Simulation summary

compound & symmetry & theory & density ρ [g cm⁻³] & ΔE vs. competing phases [meV atom⁻¹] & cohesive energy (E$_{coh}$) [eV per atom] & density of states at the Fermi level [per eV per atom] \\
\hline
TlTaSe$_2$ & P$\bar{6}$m2, #187 & r2SCAN+rVV10 & 9.20 & 33 & 4.78 & 0.45 \\